SCAN+rVV10 predicts that the (001) surface of CuIrS2 in C2/m (12.2 Å film) has an E<sub>vac</sub> − E<sub>CBM</sub> of 4.61 eV.
DFT (LDA) predicts that an isolated sheet of MgBrAt in C2/m (1 layer) has an E<sub>vac</sub> − E<sub>CBM</sub> of 3.18 eV.